First-principles data

Crystal & Case & Functional & Remark & Initial-state O 1s binding energy relative to the average for oxygen in the defect-free film [eV] & Initial-state contribution to the O 1s binding energy shift, referenced to the same atom with no defect present [eV] \\
\hline
am-InGaZnO4 & O atom (bonded to 2 In and 1 Ga; 3.06 Å from the defect) at an O vacancy (charge 0; the missing O was bonded to 1 In and 2 Ga; nearest metals Ga at 1.6 Å, Ga at 1.8 Å, In at 2.3 Å, Zn at 2.9 Å and Zn at 3.0 Å) & r2SCAN & not checked against measurements; a learned potential made the glass; with the core hole its sign may differ & -0.48 & 0.10 \\